DFT results

[DFT (PBEsol)] tetragonal Na2MnSnS4 in I-4, +1% biaxial strain in the (001) plane (remark: doubtful: it relaxed to a cell whose proportions differ from the given one's by over 8%): Γ-point frequency of the computational cell's topmost phonon branch = 342.8 cm^-1, largest atomic spin magnetic moment = 4.042 μ_B, strain-induced change in total energy = 0.272 meV atom⁻¹, mean in-plane normal stress in the tension-positive convention = 0.184 GPa